Calculated properties

Compound & Space group & Theory & Mean atomic volume [Å³/atom] \\
\hline
α-CrCsI$_{3}$ & - & DFT (r2SCAN) & 39.9 \\
Cs$_{2}$O$_{6}$Sr$_{2}$ & P6$_{3}$/m & DFT (r2SCAN) & 25.4 \\